PBEsol predicts that tungsten chromium oxide (W3CrO12) [Cm, no. 8] ((001) biaxial strain, ε = +2%) has a calculated direct gap Eg,dir of 1.345 eV. TM predicts that Pt2CuAl intermetallic [Pmmm, no. 47] has a D(E) averaged from about 0.2 eV below to about 0.2 eV above EF of 0.240 states/eV per atom, an average band velocity magnitude at EF of 8.375 10⁵ m/s and a relative total energy (P4/mmm phase taken as zero) of 17.21 meV/atom. Stillinger-Weber (force field) predicts that zinc-blende mercuric sulfide (+2.4% [110] uniaxial strain) has a total energy per atom referenced to zero strain of 2.996 meV/atom and an axial stress under uniaxial loading (tensile positive) of 1.597 GPa. LDA predicts that HfCoPdIn intermetallic [P42/mmc, no. 131] has a calculated electronic band gap of 0.00 eV. PBEsol predicts that FeNiCo16 intermetallic [C2/m, no. 12] has a formation energy from the elements of 0.02 eV per atom. LDA predicts that gallium aluminum phosphide (Ga2Al3P5) [R3m, no. 160] has a directional harmonic mean hole mass ⟨1/mh*⟩⁻¹ of 0.264 m0. GAM predicts that Mg2Zn2STe3 [R3m, no. 160] has an elastic constant C11 of 38.67 GPa, an elastic constant C12 of 40.70 GPa, an elastic constant C13 of 21.03 GPa, an elastic constant C33 of 73.73 GPa and an elastic constant C44 of 14.07 GPa. HSE06 gives Hf2ZrTiO8 [C2/m] (+1.5% biaxial strain in the (001) plane) an atomic volume of 12.1 Å³ per atom.